Crystal, Symmetry, System, Method, Remark, Result
corundum (Al₂O₃), -, "cobalt substituting for aluminum, charge -1, spin 3/2, about C3 symmetry, nucleus: Co with 6 O at 1.97 to 2.14 Å, part of the defect and with the most spin", DD-PBE0 on HSE06 geometries, not checked against measurements, quadrupolar coupling constant CQ of ⁵⁹Co 118 MHz
gaseous GeMe3(NHMe), -, name: trimethyl(methylamino)germane, binary-encounter-Bethe (BEB) theory on G0W0 levels//ωB97X-D3(BJ), not checked against measurements, electron-impact total ionization cross section (TICS) at 70 eV 19.3 Å²; electron-impact total ionization cross section (TICS) at 100 eV 18.5 Å²; electron-impact total ionization cross section (TICS) at 200 eV 14.4 Å²; electron-impact total ionization cross section (TICS) at 500 eV 8.27 Å²; electron-impact total ionization cross section (TICS) at 1000 eV 4.97 Å²
Ga vacancy near the interface of a HfO₂ layer on a GaN(0001) substrate, -, "GaN side of interface 1, the Ga-face (0001) of GaN facing HfO₂, 0.9 Å in, 3 N and 1 O neighbours", TASK, one site in one model; a metastable level in HSE06; the defect moves or rebonds away from this site; includes a wider rearrangement of the stack; not converged with the cell's size; the same calculation in HSE06 missed its lab check, thermodynamic charge transition level ε(+3/-2) referenced to the GaN valence band maximum 1.35 eV; thermodynamic charge transition level ε(+1/0) referenced to the GaN valence band maximum 2.28 eV
diffusion of the pair of substitutional Mo and a vacancy on Ni sites along the (110) twin boundary in MnP-type NiSi, -, -, DFT-PBEsol, not checked against measurements, "ΔE_seg (reference: same defect in bulk NiSi, negative = segregation favored) -0.89 eV"
4H-SiC slab with SiO₂-covered polar surfaces, -, O atom (bonded to 2 Si at 1.61 to 1.63 Å with an angle of 137°; 4.7 Å from the defect's centre; 5.3 Å into the amorphous SiO2 from the interface at the C face (000-1) of 4H-SiC) at an O vacancy (charge 0; 2.5 Å into the amorphous SiO2 from the interface at the C face (000-1) of 4H-SiC) in a stack, DFT-HSE06, one small model of the interface, ground-state O partial charge from intrinsic atomic orbitals -0.92 e
surface reaction CH₂N* → HCN* + H* over θ-CuAl₂(101) (Al/Cu termination), -, -, harmonic transition-state theory on rev-vdW-DF2, this method missed its lab check on barriers, "log10 of the forward rate constant in s⁻¹ at 200 °C 3.2; log10 of the forward rate constant in s⁻¹ at 300 °C 5.0; log10 of the forward rate constant in s⁻¹ at 400 °C 6.2; common logarithm of the rate constant of the back reaction in s⁻¹ per site, at 300 °C and unit coverages 7.3"
Ni2Si, Pnma, "Co2Si-type structure, axes b < a < c, in shear on (010) along [001], other stresses relaxed", DFT-r2SCAN, -, shear stress based on instantaneous area at a shear strain γ of 21% 6.34 GPa; shear stress based on instantaneous area at a shear strain γ of 24.5% 5.97 GPa
HfB2, P6/mmm, interstitial Pt, optB86b-vdW on r2SCAN geometries, not checked against measurements; may not be converged with the cell's size; it pushes an atom of B off its site, Pt defect formation energy (reference: elemental bulk Pt) 8.07 eV